Calculations on a Re-for-Ga substitution (ReGa) in beta-gallia (space group C2/m, No. 12) (charge +2, spin 1, on the Ga site with 6 O at a mean 2.00 Å, about C1 symmetry, nucleus: Ga with 4 O at 1.81 to 1.92 Å, 3.41 Å from the atom with the most spin) with HSE06 hybrid DFT yield an e²qQ/h for ⁶⁹Ga of 32.8 MHz, a η$_{EFG}$ of 0.15, a net spin within the atom's Voronoi cell of 0.008 electrons, a s-projected spin magnetization within the atom's PAW sphere of 0.003 electrons, a PAW-sphere p spin population of the atom of 0.006 electrons and an atomic d spin population ρ$_{d}$ (PAW sphere) of 0.001 electrons.
Calculations on a H–Si defect pair (H$_\text{i}$–Si$_\text{In}$) in indium(III) phosphide (InP) (C3v-symmetric defect, net charge 0) with RPBE at r2SCAN's lattice yield a d(H–Si) at the defect (64-atom host supercell, 1 k-point) of 1.538 Å.
With optB88-vdW//rev-vdW-DF2, we obtain for HfBr$_{4}$ adsorbed on the Hf/N termination of HfN(100) (remark: the same calculation in rev-vdW-DF2 missed its lab check) an adsorption energy E$_{ads}$ (negative = bound) of -4.65 eV and a ΔE$_{f}$ (vs. Hf(s), HBr(g), H$_{2}$(g)) of -10.45 eV.
With r2SCAN meta-GGA, we obtain for a H–Mg defect pair (H$_\text{i}$–Mg$_\text{Al}$) in rhombohedral lanthanum aluminum oxide (space group R$\bar{3}$c, No. 167) (charge 0, C1 symmetry, local vibrational mode: the 2nd highest of 4, a bend or wag of H across its bond to O) (remark: may depend on the cell's size and k-points) a H→D isotope shift of the defect's harmonic vibrational frequency of -354.3 cm⁻¹ and a ratio of harmonic wavenumbers before and after replacing the H atom in the defect with deuterium of 1.377.
Calculations on the Σ3 (110) twist grain boundary in bcc Mo (uniaxially strained along the GB normal at 0 K with no lateral relaxation, 39-site bicrystal, minimum width 2.7 Å, GB spacing 15 Å, kinetic-energy cutoff 450 eV, strain from the length of the clean bicrystal) with r2SCAN meta-GGA (remark: not fully relaxed) yield a largest void radius at 21% strain (measured to the nearest nucleus) of 2.6 Å and a largest shear offset between neighbouring atoms at 21% strain of 0.3 Å.
Calculations on Zn_5 on clean Ge(100)-p(2×2) with buckled dimers (minimum-energy configuration found, non-reacted with the surface) with r2SCAN+rVV10 (remark: this method missed its lab check; may include a change of the surface itself) yield a binding energy of one atom to the rest of the adsorbed cluster, relative to an isolated adatom (positive if bound) of 0.64 eV.
Calculations on solid Co(C15H23Si2)(cod) (C15H23Si2 has SMILES C[Si](C)(C)c1cc([Si](C)(C)C)[c-]2ccccc12) (molecular solid crystallizing in P21/c, primitive cell containing 4 formula units) with r2SCAN-D4//rev-vdW-DF2 (remark: the same calculation in rev-vdW-DF2 missed its lab check on differences between like compounds) yield an electronic sublimation energy (no vibrational corrections) of 121.6 kJ mol⁻¹, a sublimation enthalpy at 298 K, estimated as the static lattice energy magnitude minus 2RT of 116.6 kJ mol⁻¹ and a D4 dispersion contribution to the static sublimation energy of 91.1 kJ mol⁻¹.
With transition-state theory on RPBE//r2SCAN+rVV10, we obtain for the reaction O-Mn(C5H5)* + N2H4 → O-Mn(NHNH2)* + CpH (co-reactant's ligand exchange; following O-H* + MnCp2 → O-Mn(C5H5)* + CpH; the grafted Mn is bonded to one O and one OH of the surface) on α-cristobalite SiO$_{2}$(101) surface with a single-silanol density of 4.9 nm⁻² (1.63 nm² surface cell) (remark: r2SCAN+rVV10 missed its lab check on barriers; the reference surface isn't in its lowest form) a log k (base 10, s⁻¹) referenced to the adsorbed state, T = 300 °C of 6.2 and a log k (base 10, s⁻¹) referenced to the adsorbed state, T = 400 °C of 7.1.
Calculations on the Ge_2O≡Ge• dangling bond with added OH, near the Al$_{2}$O$_{3}$/Ge(001) interface (0.2 Å deep in Ge, interface 2, bottom Ge(001)/Al$_{2}$O$_{3}$ interface) with r2SCAN meta-GGA (remark: one site in one model; the site was built around H, so may be tight; a lower structure may be missing; the passivant also bonds to other atoms; not checked against measurements) yield an E$_{B}$ vs. free OH radical, positive if bound, constant charge 0 of 3.45 eV, an E$_{b}$(OH) relative to the isolated OH radical, E$_{b}$ > 0 if bound, E$_{F}$ = E$_{V}$ of Ge of 3.39 eV, an E$_{bind}$ (gas-phase OH radical reference, >0 = bound), E$_{F}$ at midgap of Ge of 3.26 eV and a passivation energy relative to a free OH radical (positive for binding), E$_{F}$ at the conduction-band edge of Ge of 3.13 eV.
With harmonic transition-state theory on rev-vdW-DF2, we obtain for the reaction RuCp2* → Ru(cyclo[CCHCHCHCH])(Cp)* + H* on Ru(10-15) precovered with 8.9 O per nm² (surface cell area 1.69 nm²) (remark: this method missed its lab check on clean surfaces' barriers; the layer rearranges into a higher form than its reference, and a lower one may exist; an adsorbate's ring lies on the surface, and has nearly left its metal; the layer has a lower arrangement that the search missed; the search may have missed a lower arrangement of the layer; may be too fast, as any rise to the separated fragments isn't counted) a base-10 logarithm of the forward reaction rate constant in s⁻¹ at 200 °C of 6.4, a base-10 logarithm of the forward reaction rate constant in s⁻¹ at 300 °C of 7.8 and a base-10 logarithm of the forward reaction rate constant in s⁻¹ at 400 °C of 8.7.
Calculations on the gas-phase reaction CoCp(CO)2 + SiH(OSiH3)3 → CoH(CO)2 + Si(OSiH3)3(cyclo[CHCHCHCHCH]) (second reactant: a molecular model of a hydride; surface modeled: silica) with ωB97M-V//ωB97X-D3(BJ) yield a tunneling factor κ from the Eckart model at 100 °C for the triplet pathway's highest transition state of 1, a tunneling factor κ from the Eckart model at 200 °C for the triplet pathway's highest transition state of 1, a tunneling factor κ from the Eckart model at 300 °C for the triplet pathway's highest transition state of 1 and a tunneling factor κ from the Eckart model at 400 °C for the triplet pathway's highest transition state of 1.
With RPBE on r2SCAN geometries, we obtain for dissolved Ag in W (space group Pm-3n) (remark: the same calculation in r2SCAN missed its lab check on differences between solutes) an equilibrium E$_{a}$ for diffusion via vacancies, from the ground-state site of 6.01 eV.
Calculations on a Be-for-Zr substitution (BeZr) in monoclinic zirconium oxide (charge 0, atom: Be with 3 O at 1.54 to 1.61 Å and 1 Zr at 2.79 Å, part of the defect) with HSE06 ΔSCF on r2SCAN geometries (remark: such values missed their lab check, which had only other elements; metastable, as the same atoms form a lower defect) yield a Be 1s core-level binding energy shift relative to substitutional Be on the Zr site in charge state -2 of 0.82 eV.
Calculations on a Si–Be defect pair (SiAl–BeAl) in aluminum nitride (AlN) (charge +1, spin 1/2, about Cs symmetry, nucleus: N with 4 Al at 1.89 Å, 2.89 Å from the atom with the most spin) with r2SCAN on HSE06 geometries yield a ¹⁴N nuclear quadrupole coupling constant of 0.23 MHz and a net spin within the atom's Voronoi cell of 0.050 electrons.
With r2SCAN+rVV10//rev-vdW-DF2, we obtain for the surface reaction WCl$_{5}$_ad → WCl$_{4}$_ad + Cl_ad on Si-terminated WSi$_{2}$(112) (tetragonal phase) in the presence of 5.6 coadsorbed I per nm² (surface cell area 1.24 nm²) (remark: the same calculation in rev-vdW-DF2 missed its lab check on clean surfaces' barriers; the layer has a lower arrangement that the search missed; the surface itself rearranges; the layer rearranges into a higher form than its reference, and a lower one may exist; may include a further rebuilding of the surface; it binds differently on the clean surface) a ΔE$_{TS}$ relative to the clean surface (gas-phase reference for both) of 2.67 eV.
With LAK on r2SCAN geometries, we obtain for GaAlAs$_{2}$:Be (P-4m2, 12.5% of Ga sites, [Be] = 1.4×10²¹ cm⁻³) (ordered alloy, neutral dopants in a periodic supercell, undoped r2SCAN lattice parameters, without SOC) (remark: not checked against measurements) a host-core-aligned shift of the valence band maximum (VBM) with doping of 0.107 eV, a spectral weight P$_{Km}$(k) of the valence band edge state of 99 %, a Be contribution to the valence band maximum of 1.3 %, a dopant-induced CB edge shift (host-core reference) of 0.165 eV, a CBM spectral weight of 96 % and a percentage contribution of beryllium to the conduction band minimum (CBM) of 2.0 %.
Calculations on Sn substituting for one Mo atom at a depth of 4.6 Å in Si-terminated hexagonal MoSi$_{2}$(10$\bar{1}$1) with BEEF-vdW on rescaled rev-vdW-DF2 geometries (remark: the same calculation in rev-vdW-DF2 missed its lab check on pure metals) yield an impurity formation energy E$_{form}$ for Sn in place of Mo, relative to the elemental solids α-Sn and Mo of 5.40 eV.
Calculations on a single He atom on a freestanding 1H-MoTe$_{2}$ monolayer with one Te vacancy in the top surface with rev-vdW-DF2 on r2SCAN+rVV10 geometries (remark: r2SCAN+rVV10 missed its lab check on the few such cases measured; partly strain, at r2SCAN+rVV10's lattice constant) yield an E$_{TS}$ − E$_{sheet}$ − E$_{gas}$ for permeation of 3.90 eV and an E$_{b}$ for crossing the sheet from the upper-side physisorption well of 3.93 eV.
With PBEsol ΔSCF on r2SCAN+rVV10 geometries, we obtain for a C atom (in C6H18HfN3; bonded to 3 H and N; one of 6 alike) of the adsorbed product of the step Hf(NMe2)4 → Hf(NMe2)3* + NMe2* on pristine aluminum (111) substrate (at a coverage of 0.91/nm²) (remark: not checked against measurements; the product may have lower forms; the hole is probably overscreened in this small cell; a charge-transfer final state, so the main line may lie higher) a core-level C 1s binding-energy shift (relative to C bonded to 3 H and N in gaseous Hf(NMe2)4, a mean over 8 such atoms, after adding the adsorbate-free surface's work function) of -0.59 eV.
Calculations on a single Sn adatom on monolayer 1T-SnS2 with transition-state theory on rev-vdW-DF2 with r2SCAN+rVV10's prefactor (remark: the same calculation in r2SCAN+rVV10 missed its lab check on barriers) yield a hopping rate per path in the easiest direction at 25 °C of 1.1e+07 s⁻¹, a hopping rate per path in the easiest direction at 100 °C of 1.3e+08 s⁻¹, a hopping rate per path in the easiest direction at 250 °C of 2.3e+09 s⁻¹ and a hopping rate per path in the easiest direction at 400 °C of 1.2e+10 s⁻¹.
Calculations on gaseous SnF2Cl (name: chlorodifluorotin) with G0W0@ωB97X-D3(BJ)//ωB97X-D3(BJ) (remark: not checked against measurements) yield an electron binding energy of occupied level 1, numbered downward from the highest with degenerate levels taken together of 10.8 eV, an electron binding energy of occupied level 2, numbered downward from the highest with degenerate levels taken together of 12.7 eV, an electron binding energy of occupied level 3, numbered downward from the highest with degenerate levels taken together of 13.9 eV, an electron binding energy of occupied level 4, numbered downward from the highest with degenerate levels taken together of 14.4 eV, an electron binding energy of occupied level 5, numbered downward from the highest with degenerate levels taken together of 14.7 eV and an electron binding energy of occupied level 6, numbered downward from the highest with degenerate levels taken together of 15.0 eV.
Calculations on Sb_n (n = 5) on bare rutile-phase TiO$_{2}$(110) (lowest-energy non-flat-lying structure) with r2SCAN+rVV10 (remark: depends on the slab's thickness) yield a shortest Sb-Sb bond length in the cluster of 2.83 Å, a d$_{min}$(O_surf) of 2.04 Å, a net atomic charge summed over the cluster, Bader method of 0.82 e, a net spin magnetization of the cluster by Hirshfeld partitioning of 0.0 Bohr magnetons and an adhesion energy relative to the free cluster frozen in its supported geometry (positive = bound) of 2.02 eV.
Calculations on a vacancy of C next to a vacancy of C in C (space group Fd-3m) (net spin 2 μB at charge 0 and 1 μB at charge -1) with r2SCAN meta-GGA (remark: the spin is unsure; may be a broken-symmetry spin state) yield a mass-weighted displacement ΔQ between charge states 0 and -1 of 0.39 amu^½ Å and a maximum atomic displacement between charge states 0 and -1 of 0.06 Å.
Calculations on an Al-for-Y substitution (AlY) in cubic yttrium(III) oxide (space group Ia$\bar{3}$, No. 206) (yttrium site having 6 oxygen neighbours, mean distance 2.28 Å, excess of spin-up over spin-down worth 1 μB at charge +1 and 0 μB at charge 0) with r2SCAN meta-GGA yield a mass-weighted displacement ΔQ between charge states +1 and 0 of 2.07 amu^½ Å and a maximum atomic displacement between charge states +1 and 0 of 0.14 Å.
With r2SCAN meta-GGA, we obtain for wurtzite GaN with 16.7% Ca and 16.7% Ti on the cation sublattice (+2% biaxially strained (0001) film, disorder represented by a single Ga$_{32}$Ca$_{8}$Ti$_{8}$N$_{48}$ SQS, concerted polarization flip through the flat-layered hexagonal structure) (remark: not checked against measurements) an energy barrier for polarization reversal of 291.9 meV per formula unit, an energy of the switched state relative to the initial state, with the dopant sites unchanged of 2.7 meV per formula unit and a half of the polarisation reversal 2P_s along the c-axis of 111.9 μC/cm2.
Calculations on the recoil ejection of Hf from the surface of hydroxylated monoclinic HfO2(001), with 7.6 bridging OH per nm², then modified (OH replaced by F: 0.9 per nm²) (kick along the outward normal to the Hf atom, which has 5 Hf-O and 1 Hf-F bonds to the surface and lies 1.75 Å below the highest atom, 1.06 nm² cell at 0 K, one trajectory after a recoil of 17.22 eV, the departing fragment being the kicked atoms with any ligands that hung on them, less any that have broken away) with r2SCAN molecular dynamics (remark: may be off, as the trajectory didn't conserve energy well) yield an upward displacement of the departing fragment at t = 135.95 fs of 3.51 Å, an upward displacement of the departing fragment at t = 174.29 fs of 4.01 Å, an upward displacement of the departing fragment at t = 211.62 fs of 4.50 Å and an upward displacement of the departing fragment at t = 248.35 fs of 5.00 Å.
Calculations on gaseous NiMe2(cod) (name: (1,5-cyclooctadiene)dimethylnickel) with ωB97M-V without VV10//ωB97X-D3(BJ) yield a permanent dipole moment (PDM) of 4.39 D.
With HSE06 on r2SCAN+rVV10 geometries, we obtain for layered hexagonal Zn$_{0.67}$Mg$_{0.33}$O alloyed with Ca (16.7% of the cation sublattice), flat layers imposed (stress-free, Zn$_{24}$Mg$_{16}$Ca$_{8}$O$_{48}$ SQS supercell, one configuration) (remark: this method missed its lab check) a calculated band gap (counting any defect levels) of 3.38 eV.
With RPBE, we obtain for diffusion of the pair of substitutional S and a vacancy on Si sites along the coincidence interface of tetragonal MoSi2(110) with N-terminated TiN(111) (surface cell ratio 4:9, misorientation 0.1°, ε1 = 0.9% and ε2 = 0.6% in TiN) (remark: the same calculation in r2SCAN missed its lab check; an idealized interface) a segregation energy relative to the same defect in bulk MoSi$_{2}$ (negative = favourable) of -1.35 eV.
With r2SCAN meta-GGA, we obtain for an O atom (bonded to 3 Ga; 3.47 Å from the defect) at interstitial H (charge +1; as a hydroxyl; nearest metals Ga at 2.4 Å, Ga at 2.5 Å, Ga at 2.6 Å, Ga at 2.8 Å and Ga at 3.1 Å) in amorphous In-Ga mixed oxide with a molar In-to-Ga ratio of 1:5 (remark: not checked against measurements; a learned potential made the glass; includes a lasting rearrangement of the glass; without the cell's charged background, about 0.2 eV higher per unit of positive charge; with the core hole its sign may differ) an O 1s binding energy shift in the initial-state approximation, relative to the O mean in the pristine film of -0.10 eV and an initial-state contribution to the O 1s binding energy shift, referenced to the same atom with no defect present of -0.15 eV.
With r2SCAN meta-GGA, we obtain for a Co-for-Mg substitution (CoMg) in ordered Mg$_{0.125}$Zn$_{0.875}$Se (space group F$\bar{4}$3m, No. 216) (ordered phase of the alloy) a net atomic charge of Co from Bader analysis, defect charge state +1 of 0.87 e, a net atomic charge of Co from Bader analysis, defect charge state 0 of 0.84 e and a net atomic charge of Co from Bader analysis, defect charge state -1 of 0.54 e.
Calculations on Tl substituting for Au at the Σ9 (221)[1-10] symmetric tilt grain boundary in fcc Au (one Tl atom per 0.51 nm² of boundary, pulled along its normal at 0 K with the lateral lattice held, 76-site bicrystal 5.8 Å across at its narrowest with boundaries 13 Å apart, strain counted from the clean bicrystal's length) with r2SCAN meta-GGA yield a length of the Au–Au bond that lengthens most under the load, at 0% strain of 2.98 Å and a largest void radius at 0% strain (measured to the nearest nucleus) of 2.3 Å.